Calculated properties

r2SCAN + T-matrix and Boltzmann transport predicts that Mg replacing Ga (Mg_Ga) in ZnInGaO4 (R3m) (ordered model, q = -1, n_def = 1×10²⁰ cm⁻³, T = 300 K, BTE-RTA without phonon-carrier scattering) (remark: this method missed its lab check on dopants that give free carriers; the defect's scattering is probably a little low; the real, disordered material conducts heat much less well) has a phonon mean free path (below which 50% of the heat is carried) of 160 nm.